Computed values

At the r²SCAN level, tetragonal Ag9 In2 Sn1 (P4/mmm) shows an interband ε2 (3 eV) of 6.8 and an interband ε2 (5 eV) of 4.0.